Simulation summary

LDA run on In6AlAs7 in P1, Ti substitutional on In (site 2 of 6), 1-in-12 replacement (remark: doubtful: the moment doesn't fit the electron count, so bands are partly filled on this k-mesh) finished: net spin magnetic moment per cell = 0.889 μ_B, maximum spin magnetic moment on a single atom = 0.888 μ_B
PBEsol run on CdNi3O4 in Pm-3m finished: cell parameter a = 4.331 Å